At the r2SCAN level, Cr₂InKO₈ [R3̄, no. 148] shows an energy offset between the first and second valence bands of 0.00 eV.

According to r2SCAN+rVV10, BaCd2As2S6 [Cmce] has an energy offset between the first and second valence bands of 0.00 eV.

At the r2SCAN level, GaKF₄ [Cmcm, no. 63] shows an energy offset between the first and second valence bands of 0.00 eV.

At the r2SCAN level, Nb₂Ac₃N₅S₂ [I4/mmm, no. 139] shows an energy offset between the first and second valence bands of 0.00 eV.